With DFT-PBEsol, we obtain for a (110)-oriented cubic aluminum antimonide surface (10.9 Å thick film) a γ_surf of 0.6 J m⁻².
With DFT-PBEsol, we obtain for the (001) surface of Zr3CN2 (I4/mmm) (20.9 Å film) (remark: doubtful: it includes the strain energy of another functional's geometry) a γ_surf of 1.5 J m⁻².
With DFT-PBE, we obtain for a (112̄0)-oriented trigonal MgCdZnO₃ surface (P3m1, trigonal) (5.0 Å thick film) a γ_surf of 0.9 J m⁻².
Calculations on a (112̄0)-oriented hexagonal TiTaSi₂ surface (P6̄m2, hexagonal) (5.8 Å thick film) with DFT-PBEsol yield a γ_surf of 2.1 J m⁻².